First-principles data

At the r²SCAN level, a Zn atom (bonded to 4 O; 2.98 Å from the defect) at an O vacancy holding two H (charge +2; as one H on metal and a hydroxyl; the missing O was bonded to 1 In, 1 Ga and 1 Zn; nearest metals In at 2.0 Å, Ga at 2.0 Å, Zn at 2.5 Å, Zn at 2.9 Å and Ga at 2.9 Å) in a-InGaZnO<sub>4</sub> (cooling rate 3 K/ps) (remark: such values missed their lab check; a learned potential made the glass) shows a ⁶⁷Zn C_Q of 29.9 MHz and a quadrupolar asymmetry parameter η<sub>Q</sub> of 0.46.

At the LAK on r2SCAN geometries level, a Zn atom (bonded to 4 O; 2.99 Å from the defect) at an O vacancy (charge +2; the missing O was bonded to 2 In and 2 Zn; nearest metals Zn at 1.8 Å, Zn at 2.4 Å, In at 2.6 Å, Zn at 2.6 Å and In at 2.7 Å) in amorphous In-Zn-O with In:Zn = 1:3 (remark: such values missed their lab check; a learned potential made the glass) shows a ⁶⁷Zn C_Q of 18.9 MHz.

At the HSE06 on r2SCAN geometries level, a Zn atom (bonded to 4 O; 2.12 Å from the defect) at an O vacancy (charge +2; the missing O was bonded to 1 Ga and 2 Zn; nearest metals Ga at 1.8 Å, Zn at 2.1 Å, Zn at 2.2 Å, Ga at 3.2 Å and Zn at 3.5 Å) in amorphous Ga-Zn-O with Ga:Zn = 1:1 (remark: such values missed their lab check; a learned potential made the glass; the sign means little, as η is near 1) shows a ⁶⁷Zn C_Q of -20.1 MHz.

At the HSE06 on r2SCAN geometries level, a Zn atom (bonded to 4 O; 3.13 Å from the defect) at an O vacancy holding two H (charge +2; as one H on metal and a hydroxyl; the missing O was bonded to 2 Ga and 1 Zn; nearest metals Ga at 1.8 Å, Ga at 1.9 Å, Zn at 2.1 Å, Ga at 2.5 Å and Ga at 3.7 Å) in a-InGaZnO (In:Ga:Zn = 2:1:1) (remark: such values missed their lab check; a learned potential made the glass) shows a ⁶⁷Zn C_Q of -29.7 MHz.

According to HSE06 on r2SCAN geometries, a Zn atom (bonded to 4 O; 3.64 Å from the defect) at interstitial H (charge -1; as a hydroxyl; nearest metals Zn at 2.3 Å, In at 2.5 Å, In at 2.8 Å, Zn at 2.8 Å and Ga at 3.1 Å) in a-InGaZnO (In:Ga:Zn = 1:1:2) (remark: such values missed their lab check; a learned potential made the glass; it may ionize in a larger cell; metals trap two of the electrons, and in HSE06 such forms are almost never as stable as charge +1; includes a lasting rearrangement of the glass) has a ⁶⁷Zn C_Q of 13.5 MHz.

According to r2SCAN with semicore states, a Zn atom (bonded to 4 O at 1.93 to 2.02 Å) in amorphous In-Ga-Zn oxide (In:Ga:Zn = 5:1:6) (defect-free, quenched sample 2) (remark: such values missed their lab check; a learned potential made the glass) has a ⁶⁷Zn C_Q of 19.0 MHz.

At the HSE06 on r2SCAN geometries level, a Zn atom (bonded to 4 O; 3.96 Å from the defect) at an O vacancy (charge +2; the missing O was bonded to 1 In, 2 Ga and 1 Zn; nearest metals Zn at 2.3 Å, In at 2.6 Å, Ga at 2.8 Å, Ga at 2.9 Å and Ga at 3.1 Å) in a-InGaZnO (In:Ga:Zn = 1:3:6) (remark: such values missed their lab check; a learned potential made the glass; the sign means little, as η is near 1) shows a ⁶⁷Zn C_Q of -21.0 MHz.

According to LAK on r2SCAN geometries, a Zn atom (bonded to 4 O at 1.91 to 2.02 Å) in a-InGaZnO (In:Ga:Zn = 1:1:4) (quenched sample no. 1, free of defects) (remark: such values missed their lab check; a learned potential made the glass) has a ⁶⁷Zn C_Q of 14.9 MHz.